Relaxed structures from a DFT study of a free-standing (101) film of 8 cation layers cut from polar orthorhombic (Pca21) Hf0.5Zr0.5O2; polar axis c, Hf and Zr in alternate planes, with 3 NH3 taken up on each face per 37 Å² cell

They can include metastable forms, forms that only their symmetry keeps from distorting, and reference structures, such as a clean host or a free molecule. Many lattices were held, and may come from another functional. Learned potentials proposed many of the starting structures, and made any amorphous part.

A film (18 H, 8 Hf, 6 N, 32 O and 8 Zr atoms), relaxed in r2SCAN+rVV10:
72
Lattice="5.0387 0 0 0 7.3042 0 0 0 33" pbc="T T F"
H 2.722 1.292 7.018
H 3.793 2.504 7.1
N 2.858 2.229 7.383
H 1.604 3.758 7.726
H 0.724 1.136 7.908
H 0.103 4.403 8.064
H 1.421 5.384 8.093
N 1.091 4.443 8.295
H 4.751 7.224 8.343
H 2.882 2.134 8.404
N 0.488 0.495 8.654
H 4.748 2.175 9.501
O 4.581 2.943 10.086
O 2.194 2.066 10.442
O 2.522 5.744 10.375
Hf 1.367 0.138 10.559
Zr 1.199 4.106 10.654
O 0.063 5.856 10.814
O 0.235 0.967 12.041
Zr 3.634 2.141 11.997
O 2.502 3.961 12.211
O 2.672 0.18 12.254
Hf 3.686 5.652 12.261
O 5.011 3.861 12.513
O 4.769 6.385 13.839
O 2.715 2.11 13.887
Zr 1.317 0.328 13.974
Hf 1.385 3.73 14.149
O 2.371 5.603 14.061
O 0.271 2.02 14.634
O 2.395 0.256 15.714
O 0.302 4.536 15.683
Zr 3.719 5.74 15.741
O 2.685 3.691 15.872
Hf 3.727 1.86 15.98
O 4.835 0.087 16.427
O 4.765 2.65 17.549
O 2.687 5.681 17.514
Zr 1.356 3.846 17.588
O 2.395 1.786 17.706
Hf 1.352 7.278 17.806
O 0.284 5.5 18.337
O 2.469 3.764 19.273
O 0.31 0.77 19.386
Zr 3.693 1.97 19.457
O 2.695 7.208 19.534
Hf 3.725 5.365 19.642
O 4.807 3.599 20.243
Zr 1.345 0.037 21.217
O 2.599 1.875 21.198
O 2.288 5.272 21.296
O 4.676 6.205 21.275
Hf 1.268 3.458 21.682
O 0.23 1.641 22.181
O 2.43 7.235 22.924
Zr 3.626 5.392 23.016
O 0.328 4.417 23.146
O 2.821 3.449 23.209
Hf 3.591 1.535 23.394
H 0.688 7.109 24.057
N 4.722 7.021 24.185
H 0.237 3.374 24.53
H 1.511 5.195 24.695
N 5.018 2.489 24.995
H 0.853 1.945 25.108
N 2.421 5.496 25.058
O 2.495 1.214 25.211
H 4.569 6.992 25.188
H 2.355 6.471 25.373
H 2.67 4.883 25.824
H 4.648 2.69 25.916
H 2.786 1.704 25.982

A film (18 H, 8 Hf, 6 N, 32 O and 8 Zr atoms), relaxed in r2SCAN+rVV10:
72
Lattice="5.0387 0 0 0 7.3042 0 0 0 33.1" pbc="T T F"
H 2.714 1.309 7.022
H 3.788 2.514 7.13
N 2.849 2.241 7.4
H 1.599 3.77 7.738
H 0.712 1.142 7.917
H 0.094 4.409 8.068
H 1.407 5.396 8.105
N 1.08 4.453 8.305
H 2.861 2.134 8.419
H 4.737 7.232 8.354
N 0.474 0.503 8.665
H 4.733 2.184 9.511
O 4.567 2.952 10.097
O 2.507 5.754 10.386
O 2.179 2.076 10.454
Hf 1.352 0.148 10.571
Zr 1.184 4.116 10.664
O 0.048 5.865 10.824
Zr 3.62 2.152 12.009
O 0.219 0.975 12.052
O 2.487 3.971 12.221
O 2.656 0.19 12.267
Hf 3.67 5.662 12.271
O 4.996 3.87 12.522
O 4.754 6.393 13.849
O 2.699 2.119 13.898
Zr 1.299 0.336 13.986
O 2.356 5.613 14.073
Hf 1.37 3.74 14.159
O 0.254 2.03 14.641
O 2.378 0.266 15.727
O 0.286 4.545 15.693
Zr 3.705 5.75 15.753
O 2.669 3.702 15.881
Hf 3.709 1.87 15.986
O 4.818 0.099 16.434
O 2.67 5.686 17.525
O 4.747 2.662 17.554
Zr 1.341 3.857 17.599
O 2.376 1.805 17.715
Hf 1.336 7.288 17.817
O 0.263 5.513 18.339
O 2.43 3.783 19.306
O 0.296 0.774 19.395
Zr 3.683 1.978 19.456
O 2.686 7.221 19.533
Hf 3.71 5.382 19.65
O 4.778 3.615 20.233
Zr 1.358 0.054 21.24
O 2.575 1.874 21.182
O 2.265 5.323 21.306
O 4.665 6.22 21.293
Hf 1.262 3.486 21.653
O 0.212 1.653 22.145
Zr 3.62 5.422 23.022
O 2.418 7.269 22.99
O 2.792 3.474 23.114
O 0.3 4.401 23.147
Hf 3.64 1.616 23.385
H 0.638 7.05 24.11
N 4.668 7.035 24.253
H 0.019 3.302 24.47
O 4.674 2.536 24.95
H 1.722 4.708 24.932
H 1.26 1.819 25.226
N 2.67 4.98 25.202
N 2.221 1.424 25.314
H 4.532 6.987 25.259
H 3.18 4.122 25.433
H 2.105 0.447 25.557
H 2.633 5.575 26.021
H 2.705 1.884 26.078

A film (18 H, 8 Hf, 6 N, 32 O and 8 Zr atoms), relaxed in r2SCAN+rVV10:
72
Lattice="5.0387 0 0 0 7.3042 0 0 0 34.4" pbc="T T F"
H 4.704 2.392 7.014
N 4.783 2.882 7.898
H 4.02 3.549 7.93
H 4.608 2.194 8.631
H 1.385 3.587 9.047
H 1.17 1.064 9.318
H 2.172 4.99 9.509
H 0.021 7.215 9.533
N 1.933 4.042 9.781
N 0.579 0.614 10.009
H 2.803 3.54 9.968
H 4.756 2.238 10.839
O 4.564 3.022 11.397
O 2.503 5.795 11.773
O 2.172 2.093 11.913
Hf 1.346 0.17 11.963
Zr 1.2 4.136 12.032
O 0.041 5.867 12.174
O 0.169 0.964 13.416
Zr 3.613 2.188 13.408
O 2.474 4.023 13.607
Hf 3.676 5.698 13.647
O 2.628 0.2 13.679
O 4.985 3.878 13.902
O 4.77 6.39 15.231
O 2.681 2.154 15.276
Zr 1.293 0.358 15.384
Hf 1.358 3.773 15.539
O 2.365 5.63 15.476
O 0.239 2.051 16.012
O 2.39 0.296 17.109
O 0.28 4.555 17.088
Zr 3.704 5.768 17.138
O 2.664 3.717 17.274
Hf 3.715 1.897 17.378
O 4.834 0.116 17.806
O 4.759 2.67 18.949
O 2.669 5.718 18.908
Zr 1.344 3.877 18.987
O 2.385 1.814 19.11
Hf 1.336 0.007 19.204
O 0.267 5.53 19.733
O 2.465 3.799 20.666
O 0.292 0.794 20.787
Zr 3.681 2.002 20.857
O 2.679 7.236 20.937
Hf 3.714 5.399 21.044
O 4.799 3.628 21.643
Zr 1.333 0.066 22.619
O 2.582 1.907 22.596
O 2.275 5.298 22.699
O 4.665 6.232 22.68
Hf 1.253 3.486 23.088
O 0.215 1.669 23.586
O 2.417 7.263 24.326
Zr 3.613 5.42 24.42
O 2.808 3.475 24.612
O 0.313 4.443 24.554
Hf 3.577 1.563 24.8
H 0.672 7.136 25.464
N 4.706 7.048 25.591
H 0.219 3.4 25.941
H 1.492 5.219 26.089
N 5.001 2.514 26.402
H 0.837 1.97 26.514
N 2.401 5.52 26.458
O 2.478 1.239 26.615
H 4.551 7.018 26.594
H 2.334 6.493 26.777
H 2.648 4.902 27.222
H 4.63 2.711 27.324
H 2.767 1.729 27.386

A film (18 H, 8 Hf, 6 N, 32 O and 8 Zr atoms), relaxed in r2SCAN+rVV10:
72
Lattice="5.0387 0 0 0 7.3042 0 0 0 33.2" pbc="T T F"
H 0.018 0.086 6.977
H 0.93 3.458 7.115
H 2.701 0.478 7.226
H 2.274 4.4 7.223
H 0.637 5.97 7.592
H 2.176 1.945 7.837
N 1.588 3.882 7.762
N 0.14 6.841 7.82
N 2.561 1.015 8.075
H 4.275 6.528 8.185
H 3.472 1.244 8.483
H 3.961 3.52 8.838
O 4.495 2.967 9.421
O 2.625 5.772 9.567
Hf 1.352 0.088 9.877
Zr 1.34 4.031 9.943
O 0.176 5.656 10.012
O 1.958 2.034 10.381
O 4.533 0.562 10.766
Hf 3.794 5.812 11.4
Zr 3.766 2.262 11.522
O 2.55 4.176 11.713
O 0.017 3.895 11.785
O 2.082 7.023 11.767
O 2.543 2.002 13.206
O 4.528 6.39 13.21
O 0.014 1.822 13.358
Hf 1.269 3.681 13.452
Zr 1.287 0.164 13.605
O 1.972 5.494 14.083
O 4.506 3.988 14.535
Hf 3.795 2.032 15.047
Zr 3.808 5.79 15.164
O 2.54 0.353 15.313
O 1.985 3.104 15.387
O 0.013 0.215 15.451
O 2.552 5.487 16.845
O 4.477 2.597 16.866
O 0.03 5.346 16.975
Hf 1.281 7.177 17.102
Zr 1.288 3.654 17.229
O 1.962 1.682 17.711
O 4.526 0.177 18.202
Hf 3.802 5.509 18.675
Zr 3.791 1.998 18.794
O 2.524 3.862 18.95
O 2.002 6.595 19.03
O 0.004 3.713 19.087
O 2.485 1.7 20.424
O 4.466 6.067 20.523
O 5.001 1.535 20.628
Hf 1.225 3.344 20.813
Zr 1.234 7.158 20.821
O 1.886 5.174 21.38
O 4.497 3.682 21.879
Hf 3.655 1.733 22.256
O 2.545 0.032 22.386
Zr 3.621 5.471 22.377
O 2.026 2.797 22.687
O 4.997 7.188 22.793
H 0.516 7.218 23.595
H 0.615 2.5 23.834
N 4.701 2.333 24.222
H 4.356 3.257 24.513
N 3.585 5.18 24.512
H 2.016 1.09 24.868
H 2.309 6.788 24.926
H 4.781 1.694 25.004
H 2.871 4.623 24.974
N 1.639 0.21 25.21
H 4.177 5.604 25.218
H 1.646 0.251 26.223
